Task: estimate the rev-vdW-DF2 result for adsorbed SiCl3 on Si-terminated Mo5Si3(110) (remark: some starts fell apart, so it may be short-lived).
Answer: closest Cl(ads)–Mo(surf) contact 2.64 Å, closest Si(ads)–Mo(surf) contact 2.47 Å and longest chlorine-silicon bond length in the adsorbate 2.18 Å

Task: estimate the rev-vdW-DF2 result for adsorbed BHCl2 on Mo(111).
Answer: closest Cl(ads)–Mo(surf) contact 2.52 Å, closest B(ads)–Mo(surf) contact 2.26 Å, closest H(ads)–Mo(surf) contact 2.04 Å, longest chlorine-boron bond length in the adsorbate 1.96 Å and boron–hydrogen bond length in the adsorbate 1.27 Å

Q: What does rev-vdW-DF2 give for MoCl5/β-Mo2N(001) (clean surface) (associative (non-dissociative) adsorption at 0.69 nm⁻²) (remark: the surface is metastable, as it has a lower form)?
A: The shortest bond length between an Cl atom of the adsorbate and an Mo atom of the surface is 2.42 Å.

Task: estimate the rev-vdW-DF2 result for adsorbed SiCl3N(CH3)2 on Si-terminated Mo3Si(110) (remark: an adsorbed state has a lower form, perhaps behind a barrier).
Answer: closest Cl(ads)–Mo(surf) contact 2.94 Å, carbon–nitrogen bond length in the adsorbate 1.47 Å, nitrogen–silicon bond length in the adsorbate 1.72 Å and longest silicon-chlorine bond length in the adsorbate 2.07 Å